| formula | case | method | remark | A_iso(²⁹Si) [MHz] | anisotropic ²⁹Si hyperfine constant b (A∥ = a + 2b) [MHz] |
|---|---|---|---|---|---|
| 4H-silicon carbide | defect pair of a chlorine substitutional on carbon and a titanium substitutional on silicon, 4H polytype, charge -1, spin 1, on the quasi-cubic site of C and the quasi-cubic site of Si, about Cs symmetry, nucleus: Si with 4 C at 1.81 to 1.91 Å, 3.17 Å from the atom with the most spin, mean of 2 alike | PBEsol on HSE06 geometries | the isotropic part lacks core polarization | -9.12 | -0.44 |
| silicon | defect pair of substitutional germanium and copper in an interstitial position, charge 0, spin 1/2, about C2v symmetry, nucleus: Si with 4 Si at 2.35 to 2.39 Å and 1 Cu at 2.42 Å, 2.42 Å from the atom with the most spin, mean of 2 alike | r²SCAN on HSE06 geometries | probably depends on the cell's size; the isotropic part lacks core polarization | -28.9 | 0.51 |